HSE06 predicts that the point defect C_F in rhombohedral yttrium oxide fluoride (remark: the host's gap may be too narrow) has a transition level (+3/+1) above E_v of 3.41 eV, a transition level (+3/+1) below E_c of 3.22 eV, a transition level (+1/-1) above E_v of 3.97 eV, a transition level (+1/-1) below E_c of 2.66 eV, a double acceptor level (-1/-2) above E_v of 4.45 eV and a double acceptor level (-1/-2) below E_c of 2.17 eV.
PBEsol ΔSCF on r²SCAN+rVV10 geometries gives a Si atom (bonded to 4 I) of intact adsorbed SiI4 on bare, unpassivated (110) NiAl (coverage 1.08 per nm²) (remark: its lab check passed, but had no case like this; at best metastable, as a reacted form is lower; a charge-transfer final state, so the main line may lie higher) a BE(Si 2p3/2) relative to the Fermi edge with single-line experimental calibration of 101.26 eV.